{"formula": "beta-GaS", "sg": "P6_3/mmc", "case": "2D sheet, 4 monolayers", "xc": "HSE06@PBE", "ionization potential (IP) [eV]": 6.19, "experiment": "GaS (P63/mmc): ionisation energy = 6.5 eV"}
{"formula": "orthorhombic Pb2OFCl", "sg": "Cmme", "case": "(110) surface, 10.6 Å thick layer", "xc": "GGA-PBEsol", "ionization potential (IP) [eV]": 5.69}